{"formula": "orthorhombic MgHg2Se3", "sg": "Cmc21", "xc": "HSE", "electron effective mass m* [m₀]": 0.10}
{"formula": "trigonal Ca2MgO3", "sg": "P-3m1", "xc": "HSE", "cell volume per atom [Å3/atom]": 12.3}